Simulation summary

Within DFT (PBEsol), the band of the rock of SiH3 bonded to Ge (2 modes per cell) at the reacting site after the step SiH4(g) → SiH3* + H* (at neighbouring atoms of two dimers in one row (bare Ge and bare Ge)) on clean, 2×1-reconstructed (001) face of silicon (A_cell = 2.4 nm²) (remark: not checked against measurements; the product may have lower forms; rough, from few k-points) is found to have an infrared intensity (per cell, summed over both in-plane directions) of 33 km/mol.
The band of the O-H stretch of OH bonded to Si (3 modes per cell) at the reacting site before the step O-H* + MoOCl4 → O-MoOCl3* + HCl on α-cristobalite SiO2(101) slab bearing 4.9 single silanols (≡Si-OH) per square nanometer of surface (A_cell = 1.6 nm²) was studied in DFT (PBEsol) (remark: not checked against measurements), where its infrared intensity (per cell, field normal to the surface) equals 3.1 km/mol.
The band of the C-H stretch of CH2 bonded to C and N (the lower in wavenumber of 2 such; 4 modes per cell) at the reacting site after the step N-H* + Hf(NEtMe)4 → N-Hf(NEtMe)3* + HNEtMe on NH2/NH-terminated β-Si3N4(0001) (6.0 NH2 nm⁻², 6.0 NH nm⁻²) (A_cell = 1.5 nm²) was studied in rev-vdW-DF2 (remark: not checked against measurements; the product may have lower forms), where its infrared intensity (per cell, field normal to the surface) equals 28 km/mol.
Within DFT (PBEsol), the band of the C-C stretch of CH bonded to two C and Hf (mixed with the bend of CH bonded to two C and Hf; the 2nd highest in wavenumber of 4 such; 2 modes per cell) at the reacting site after the step O-H* + Hf(MeCp)2Me(OMe) → O-Hf(MeCp)2(OMe)* + CH4 on hydroxylated α-Al2O3(0001) surface with 15.3 bridging OH groups per nm² (A_cell = 1.4 nm²) (remark: not checked against measurements; the product may have lower forms; rough, from few k-points) is found to have an infrared intensity (per cell, summed over both in-plane directions) of 5.8 km/mol.
Within r2SCAN+rVV10, the band of the Ge-H stretch of GeH bonded to three Ge (one mode per cell) at the reacting site before the step Ge-H* + SiMe3(NMe2) → Ge-SiMe3* + HNMe2 on Ge(100)-(2×1), with one H on each dimer atom (1.3 nm² cell) (remark: not checked against measurements; this method's intensities are noisy on Si and Ge, and weak ones by twofold or more) is found to have an infrared intensity (per cell, field normal to the surface) of 28 km/mol.